## In-Zn-O in the amorphous phase (In:Zn at. ratio 1:1), O atom (bonded to 2 In and 1 Zn; to 3 In without the defect; 1.48 Å from the defect) at interstitial H (charge -1; as a hydroxyl; nearest metals Zn at 2.5 Å, In at 2.6 Å, In at 2.7 Å, Zn at 2.8 Å and In at 2.8 Å)
r2SCAN results
remark: such values missed their lab check; a learned potential made the glass; it may ionize in a larger cell; metals trap two of the electrons, and in HSE06 such forms are almost never as stable as charge +1; includes a lasting rearrangement of the glass
electric quadrupole coupling constant C_Q of the O-17 nucleus: 3.70 MHz
quadrupole asymmetry parameter η: 0.35

## cubic TiN (space group No. 225), randomly placed O atoms on N sites, 12.0 per 100 lattice sites, or 24% of the N sites
PBEsol results
minimum O–O nearest-neighbor distance: 2.88 angstrom
closest O···N contact: 2.91 angstrom
closest O···Ti contact: 2.08 angstrom
minimum N–N nearest-neighbor distance: 2.94 angstrom
closest N···Ti contact: 1.98 angstrom
minimum Ti–Ti nearest-neighbor distance: 2.75 angstrom

## monoclinic ordered Hf₀.₅Zr₀.₅O₂ (space group No. 7), substitutional strontium impurity at the hafnium site (Sr_Hf), polar orthorhombic phase, Hf and Zr in alternate (001) planes, charge -2, atom: O with 1 Zr at 1.99 Å, 1 Hf at 2.01 Å and 1 Sr at 2.26 Å, 2.3 Å from the defect
HSE06 ΔSCF on r2SCAN geometries results
remark: such values missed their lab check
ΔE_B(O 1s) relative to the same site in the perfect lattice: -0.81 eV
ΔE_B(O 1s) relative to the perfect-crystal O site average: -1.05 eV

## Si, tantalum at a substitutional site (Ta_Si), charge -1, spin 1, about Td symmetry, nucleus: Ta with 4 Si at 2.49 Å, part of the defect and with the most spin
r2SCAN on HSE06 geometries results
spin-up minus spin-down electron count in the atom's Voronoi cell: 1.125 electrons

## p(2×2)-O/Ir(111) (0.25 ML, fcc hollow), C atom (in C2H5Ga; bonded to 2 H, C and Ga) of reacted GaEt3 (split into C2H5Ga (on Ir and O), C2H5 (on O) and C2H5 (on Ir)), coverage 0.98 per nm²
r2SCAN ΔSCF on r2SCAN+rVV10 geometries results
remark: its lab check passed, but had no case like this; other products may be lower
C 1s core-level binding energy (CLBE, Fermi-level reference, aligned to one measured peak): 283.47 eV

## amorphous InGaZnO4 with 6.9 OH per nm², surface Zn atom (bonded to 3 O, and to O of the adsorbate; 1.0 Å below the adsorbate-free surface's top heavy atom) beside reacted CO2 (turned into CHO3 (with OH from the slab, on In and Zn)), coverage 0.86 per nm²
HSE06 ΔSCF on r2SCAN+rVV10 geometries results
remark: its lab check passed, but had no case like this; one small patch, and a learned potential made the glass; the surface is metastable, as it has a lower form; its calibration, in a metal, may not carry over; other products may be lower
binding energy E_b of the zinc 2p3/2 level with respect to the vacuum level of the surface without adsorbates (calibrated to one measured line): 1026.92 eV

## [ReO₃F(OH)]⁻ dissolved in water, distorted trigonal bipyramidal, singlet
ωB97M-V/SMD//B3LYP-D4 with no outer waters results
HOMO energy: -10.888 eV
E(LUMO) (may correspond to a diffuse state): -0.140 eV
solvation free energy (continuum model): -245.5 kJ mol⁻¹
electric dipole moment with respect to the center of mass: 1.77 D

## transition state of the gas-phase reaction CoCp(CO)2 + Si(NH2)4 → Co(NHSi(NH2)3)(CO)2 + CpH, triplet path; second reactant: a molecular model of an amino group; surface modeled: silicon nitride
ωB97X-D3(BJ) results
remark: another of the model's groups binds in the highest saddle, which may lie too low
absolute frequency of the imaginary mode: 995 cm-1
Co–N bond length (additional bond between the reactants): 2.35 angstrom
MBO of the extra Co–N bond between the two reactants: 0.24
q_Hirshfeld (first reactant fragment): -0.01 e
fragment spin population of reactant 1: 1.87

## gas-phase electron–SiH(NH₂)₃ collision process yielding the Si(NH₂)₃⁺ fragment ion, a neutral H atom and 2 free electrons
ωB97M-V//ωB97X-D3(BJ) results
remark: not checked against measurements
thermochemical threshold at 0 K: 9.31 eV

## the gas-phase reaction IrCl4 → IrCl3 + Cl
a collision-limit estimate on r2SCAN-D4//PBE0-D3(BJ) results
remark: not checked against measurements; a ground state's spin is unsure
log10(k∞,max/s⁻¹) at 200 °C: -12.0
log10(k∞,max/s⁻¹) at 300 °C: -6.9
log10(k∞,max/s⁻¹) at 400 °C: -3.4

## amorphous mixed oxide of indium, gallium and zinc in the atomic proportions 3:2:1, O atom (neighbours Zn at 2.06 Å (which has 5 O), In at 2.15 Å (5 O), In at 2.16 Å (6 O), In at 2.24 Å (6 O); 2.68 Å from the defect) at interstitial H (charge -1; as H on metal; nearest metals In at 1.9 Å, In at 1.9 Å, Zn at 2.7 Å, In at 3.2 Å and In at 3.3 Å)
r2SCAN ΔSCF results
remark: not checked against measurements; a learned potential made the glass; usually not the lowest form at this charge; without the cell's charged background, about 0.2 eV higher per unit of positive charge
core-electron binding energy shift ΔCEBE of O 1s from the O mean in the defect-free film: -0.84 eV

## the gas-phase ion-pair formation e⁻ + H2 → H⁺ + H⁻ + e⁻, parent molecule: hydrogen
CCSD(T)//ωB97X-D3(BJ) results
remark: not checked against measurements
thermochemical threshold at 0 K: 17.31 eV

## HfSiO4 (space group I41/amd), vacancy of Hf next to a vacancy of O, charge -3, spin 1/2, about Cs symmetry, nucleus: Si with 3 O at 1.63 Å, with the most spin
HSE06 results
remark: the isotropic part lacks core polarization
isotropic hyperfine interaction with the ²⁹Si nucleus: -845 MHz
²⁹Si dipolar hyperfine coupling T (A∥ = a_iso + 2T): -53.1 MHz

## formation of RhH(SiH₃)Cl₃ from RhCl₃ and SiH₄ by gas-phase oxidative addition
PW6B95-D3(BJ)//ωB97X-D3(BJ) results
remark: the same calculation in ωB97M-V missed its lab check on activation energies; a ground state's spin is unsure
singlet TS enthalpy at 298 K with respect to the isolated reactants (step 1 of 2): -49.4 kJ mol⁻¹

## gaseous ZnMe(OPh), name: methyl(phenoxo)zinc
r2SCAN-D4//ωB97X-D3(BJ) results
remark: not checked against measurements
vertical ionization energy: 7.72 eV
adiabatic ionization energy: 7.49 eV
adiabatic electron affinity (AEA): 0.37 eV
negative-ion vertical detachment energy: 1.62 eV

## low quartz (SiO₂), tin–vacancy complex (Sn_Si–Va_O), net spin 0 μB at charge +2 and 1 μB at charge +1
HSE06 results
remark: it has rearranged away from the named sites; one charge is never the lowest (negative U); an unsure charge correction; such values missed their lab check
ΔE_rel at q = +2, initial geometry q = +1: 1.98 eV
ΔE_rel at q = +1, initial geometry q = +2: 2.99 eV